According to HISS, an As dangling bond (backed by one As, one Ga and one In) with O in place of the As near the interface of Al2O3 on As-terminated In0.5Ga0.5As(001) (distance from interface 1 0.9 Å, within In0.5Ga0.5As, upper (001) face ending in As and adjoining Al2O3) (remark: one site in one model; includes a wider rearrangement of the stack; the same calculation in HSE06 missed its lab check) has a 0/-2 trap level above the In0.5Ga0.5As valence band edge of 0.33 eV.